{"formula": "BeGeP2", "sg": "Cm", "xc": "GGA-PBE", "mean atomic volume [A^3/atom]": 17.9}
{"formula": "InGa₅As₆", "sg": "#25", "case": "point defect Asᵢ[0], 24-atom host supercell, chemical potentials taken from the elemental phases", "xc": "PBE+D3", "remark": "doubtful: it includes the strain energy of another functional's geometry", "formation energy E_f [eV]": 3.14}